Computed values

Y3Pd3Al2 [P63/mcm] / r2SCAN meta-GGA / interband imaginary permittivity ε″ at 0.5 eV 76 / interband imaginary permittivity ε″ at 0.75 eV 44 / interband imaginary permittivity ε″ at 1 eV 37 / interband imaginary permittivity ε″ at 1.25 eV 24 / interband imaginary permittivity ε″ at 1.5 eV 20 / interband imaginary permittivity ε″ at 2 eV 17
Ac3CmZr4O14 [R-3m] / r2SCAN shifted to the HSE06 gap / direct-transition absorption onset at α = 1 × 10⁴ cm⁻¹ 5.61 eV / calculated absorption onset relative to the band gap 0.66 eV / direct-transition absorption onset at α = 10 × 10⁴ cm⁻¹ 6.44 eV / direct optical absorption coefficient α at λ = 589 nm 0.00 per μm / ideal PCE at 0.5 μm absorber thickness (direct transitions only) 0.0 %
β-CuB4O7 / r2SCAN meta-GGA / total magnetic moment per atom 0.0 μ_B/atom
PbEuF7 [P21] / r2SCAN meta-GGA / electric field gradient V_zz at Pb -4.63 ×10²¹ V/m² / lead electric field gradient (EFG) asymmetry parameter 0.86
Rb2NaIrBr6 [P-3m1] / r2SCAN+rVV10 / CBM effective mass 1.00 m_e
RbGeH [P21/m] / r2SCAN+rVV10 / mean net atomic charge of Rb from Bader analysis 0.74 e / mean net atomic charge of Ge from Bader analysis -0.26 e / mean net atomic charge of H from Bader analysis -0.48 e
Mg2SeBr2 [R-3m] / r2SCAN+SOC / SOC-induced valence-band spin splitting 0.00 meV / spin-splitting parameter α of the valence band 0.00 eV Å / conduction-band spin splitting 0.00 meV / conduction band spin splitting parameter α_c 0.00 eV Å
Sr2Au4Ge3Si [P-4m2] / r2SCAN meta-GGA / average Bader volume of Sr 18.6 Å3 / average Bader volume of Au 25.1 Å3 / average Bader volume of Ge 18.8 Å3 / average Bader volume of Si 17.6 Å3
Tb2Pt9Ge3 [C2/c] / r2SCAN meta-GGA / E_form -0.8 eV atom⁻¹
MgCoIr [Imma] / r2SCAN meta-GGA / mean net atomic charge of Mg from Bader analysis 1.63 e / mean net atomic charge of Co from Bader analysis -0.08 e / mean net atomic charge of Ir from Bader analysis -1.55 e
Y2PtAu [Pmc21] / r2SCAN meta-GGA / CIELAB lightness 73 / color coordinate a* 6 / colour coordinate b* 5 / colour coordinate C* (CIELAB) 8
Fe6NiIr [P4/mmm] / r2SCAN meta-GGA / bare conduction-electron plasma energy E_p 4.91 eV / lowest unscreened intraband plasma energy over electric-field directions 4.72 eV / lowest plasmon frequency 15.50 eV / −ε_1/ε_2 at 633 nm 0.26 / solar absorptance α_s (opaque) 35 % / T_lum (film thickness 10 nm) 21 %